Simulation summary

DFT-LDA run on W2TiMoSe8 (space group Pmm2) finished: mean density of states in a window of roughly ±0.4 eV centred on E_F = 0.316 states/eV per atom
GFN1-xTB (tight binding) run on SbB7N8 (space group Amm2) finished: mean density of states in a window of roughly ±0.4 eV centred on E_F = 0.236 states/eV per atom